Computed values

- HfPb2GeO8 (space group #65): PET-OMAD-S (machine-learned potential) volume 12.5 Å³ per atom
- TiFe2Co2Au (space group #44), biaxially strained by +2% in the (001) plane: r2SCAN (remark: doubtful) frequency of the lowest Γ-point optical mode (negative values denote imaginary frequencies) 106.4 cm^-1